Calculated properties

| Compound | System | Functional | Remark | Result |
|---|---|---|---|---|
| normal Si–O bond near the SiO2/SiC interface on the polar faces of the 4H polytype, in interface model 3 | 0.2 Å into the amorphous SiO2 from interface 1, the Si face, (0001), of 4H-SiC against SiO2, total charge 0, reaction: Si-O + H2O → Si-OH + H-O | r²SCAN | one path at one site in one model; a route with other bond changes is lower; HSE06 and r2SCAN have different tops; r2SCAN's zero-point terms may not suit the hybrids; not checked against measurements | apparent activation energy relative to the separated neutral site and gas-phase H2O 1.61 eV |
| regular Si–O bond near the interface between amorphous SiO2 and amorphous Al2O3 on top of it | 0.4 Å into the amorphous Al2O3 from interface 1, total charge 0, reaction: Si-O + H2O → Si-OH + H-O | HISS | one path at one site in one model; not checked against measurements | apparent activation energy relative to the separated neutral site and gas-phase H2O 2.03 eV; E_FS relative to neutral site + H2O(g) 0.09 eV |